DFT-LDA gives a 2D form of AuAlSe2 in Pmn21 (layer count 1) (remark: doubtful) a conduction band minimum below the vacuum level of 4.77 eV.
GGA-PBE gives a (10-11)-oriented surface of ilmenite lithium niobate (17.3-Å-thick slab) a conduction band minimum below the vacuum level of 3.68 eV. In the lab, LiNbO3 (R3c) shows an electron affinity of 1.5 eV.